Computed values

Crystal  Symmetry  System  Method  Remark  Result
orthorhombic La₂BiCuS₅  Pnma  negative charge carriers (e⁻)  r²SCAN + spin-orbit coupling  The undoped crystal's own electrons and holes change the coefficient by 10 μV/K or more up to 10¹⁸ per cm³ at 900 K, and the second set's often at heavier doping and lower temperature too. Those values hang on the gap, and on giving electrons and holes the same relaxation time. r2SCAN usually makes a gap too narrow. HSE06 gives these bands a gap of 1.56 eV  thermoelectric power (TEP) at 900 K with doping of 1e+18 per cubic centimetre -620 uV/K; thermoelectric power (TEP) at 900 K with doping of 1e+19 per cubic centimetre -501 uV/K; thermoelectric power (TEP) at 900 K with doping of 1e+20 per cubic centimetre -304 uV/K; thermoelectric power (TEP) at 900 K with doping of 1e+21 per cubic centimetre -113 uV/K
hexagonal WMoSeS₃  P6̄m2  -  r2SCAN meta-GGA  -  powder d_eff 9.55 pm/V; maximum SHG coefficient d for parallel pump and harmonic polarizations 13.8 pm/V; Miller's ratio 0.008 pm/V
monoclinic TaCl₄  C2/m  -  r²SCAN+rVV10  -  specific heat c_v at 298 K 0.353 J g⁻¹ K⁻¹
Ba3SrCa2Mo2O12  P-4m2  -  r2SCAN meta-GGA  -  maximum clamped-ion Pockels coefficient 0.06 pm/V
rhombohedral KErTe₂  R3̄m  at 300 K  r²SCAN+rVV10  -  intragranular κ_lat along the a axis (grain size 100 nm) 3.0 W/m-K; lattice contribution to the thermal conductivity along b within one grain of size 100 nm 3.0 W/m-K; lattice thermal conductivity along the c axis within a single 100 nm grain 1.6 W/m-K
orthorhombic Mg₂Au  Pnma  Mg 2p, reference: magnesium, in space group 194  r2SCAN meta-GGA  -  Fermi-referenced E_B 49.54 eV; core-level ΔE_b 0.04 eV; core-level binding energy shift due to initial-state effects -0.25 eV; screening contribution to the core-level shift 0.29 eV
monoclinic Rb₂NaAl₆F₂₁  C2  -  r2SCAN meta-GGA  has imaginary modes; without LO-TO splitting  highest-frequency Γ mode without LO–TO splitting 743 cm-1
orthorhombic Al₂Te₂Se  Imm2  -  HSE06 hybrid DFT  -  ε_inf 6.35; real part of the refractive index 2.52; birefringence Δn 0.080; sub-bandgap reflectance 0.187; electronic dipole polarizability 22.8 Å³ per formula unit
monoclinic Cu₂In₂TeS₃  C2  holes  r²SCAN + spin-orbit coupling  The undoped crystal's own electrons and holes change the coefficient by 10 μV/K or more up to 10¹⁹ per cm³ at 600 K and up to 10²⁰ at 900 K, and the second set's often at heavier doping and lower temperature too. Those values, of which some even have their sign reversed, hang on the gap, and on giving electrons and holes the same relaxation time. r2SCAN usually makes a gap too narrow. HSE06 gives these bands a gap of 1.01 eV  maximum PF/τ at 300 K with a Seebeck coefficient of at least 100 μV/K in magnitude 16 ×10¹⁰ W/(m K² s)
monoclinic Cu₂Ge(PO₄)₂(OH)₂·4H₂O  P2₁/c  -  r2SCAN meta-GGA  -  copper phonon band centre 202 cm-1; germanium phonon band centre 277 cm-1; hydrogen phonon band centre 1686 cm-1; phosphorus phonon band centre 644 cm-1; oxygen phonon band centre 481 cm-1
tetragonal Ba₂Ca₂As₂O  I4/mmm  -  r²SCAN and r²SCAN+rVV10  -  largest ω_LO among the polar modes 375 cm-1
monoclinic NaBS₂O₈  P2/c  holes  HSE06 + spin-orbit coupling  The holes are so heavy that they may hop rather than move in bands, which the calculation assumes  thermoelectric power (TEP) at 900 K with doping of 1e+18 per cubic centimetre 807 uV/K; thermoelectric power (TEP) at 900 K with doping of 1e+19 per cubic centimetre 609 uV/K; thermoelectric power (TEP) at 900 K with doping of 1e+20 per cubic centimetre 411 uV/K; thermoelectric power (TEP) at 900 K with doping of 1e+21 per cubic centimetre 217 uV/K
orthorhombic Y₃SiTe₂  Immm  -  PBEsol + spin-orbit coupling  -  intraband plasma frequency Ω_p 3.7 eV; r.m.s. band velocity at the Fermi level 0.64 ×10⁶ m/s; ħω_ln 15 meV; ħω̄_2 19 meV; λ⟨ω²⟩ 88 meV²; phonon energy at which the cumulative electron-phonon coupling λ(ω) reaches half its total 15 meV
hexagonal Sr₆MnN₅  P6₃/mcm  at 600 K  r2SCAN meta-GGA  -  phonon thermal conductivity 1.4 W/m-K; isotopically pure lattice thermal conductivity 1.4 W/m-K; lattice thermal conductivity κ_L for 100 nm grains 1.2 W/m-K; phonon thermal diffusivity D_ph 0.75 mm²/s; constant-volume volumetric heat capacity ρc_v 1.93 MJ/(m³ K); anharmonic linewidth/frequency (heat-capacity-weighted, %) 7.7
orthorhombic TbWB₄  Pbam  -  r2SCAN meta-GGA  -  ε_s 36
Ti2GeSi3  C2221  -  r2SCAN meta-GGA  -  temperature coefficient of resistance (TCR) at 300 K 0.41 % per K; ρ(77 K) 1.0 μΩ-cm; resistivity of a 8 nm nanowire along the most favorable of the three axes at 300 K 24 μΩ-cm; current-weighted electron mean free path at 300 K 11 nm; transport relaxation time τ_tr (Drude model, 300 K) 14 fs; electronic thermal conductivity from the Wiedemann–Franz law at 300 K 58 W/m-K